Calculated properties

1. alpha-silver gallium oxide, uniaxial strain ∥ [11-20]: -1%: PET-OMAD-S (machine-learned potential) lowest zone-centre optic mode frequency (negative when imaginary) 79.24 cm^-1
2. Bi4Se2S in R-3m, at 4.5 GPa: rVV10 lowest zone-centre optic mode frequency (negative when imaginary) 36.04 cm^-1
3. α-vanadium pentoxide, under biaxial strain of +3% in the (100) plane, other dimensions fixed: r2SCAN lowest zone-centre optic mode frequency (negative when imaginary) 71.62 cm^-1, average high-frequency dielectric constant 4.816, mean long-wavelength refractive index 2.195 [experiment: unstrained V2O5 (Pmmn): electronic permittivity 4, refractive index 2.42]
4. monoclinic HgSbP in Cm, #8, uniaxial strain ∥ [010]: -1.6%: r2SCAN+D3(BJ) lowest zone-centre optic mode frequency (negative when imaginary) 24.32 cm^-1